Computed values

WC gives substitutional bismuth on the germanium site (Bi_Ge) (site 1 of 2) in Ge₃TiO₈ (#12) (doped with 11.1% bismuth) (remark: doubtful) a total spin magnetic moment of the cell of 0.333 μ_B and a largest atomic spin magnetic moment of 0.068 μ_B. DFT (PBEsol) predicts that GaAlO₃ (#155) has an orientationally averaged effective hole mass (harmonic average) of 1.535 m_e.